DFT results

* Ru(CH2CHCH2)2(cod) adsorbed on Ru(0001) precovered with 7.5 CO per nm², 1.59 nm² cell, cod: 1,5-cyclooctadiene: r2SCAN+rVV10//rev-vdW-DF2 (remark: the same calculation in rev-vdW-DF2 missed its lab check on clean surfaces) adsorbate binding energy (negative = attractive) -2.09 eV
* adsorbed MoOCl4 on Mo(321) with preadsorbed Si at 5.4 atoms/nm², 1.11 nm² surface supercell: RPBE//rev-vdW-DF2 (remark: the same calculation in rev-vdW-DF2 missed its lab check on clean surfaces; it may split as it lands) adsorbate binding energy (negative = attractive) -2.19 eV, ΔΔE_ads vs. clean surface (positive = weaker binding) 2.46 eV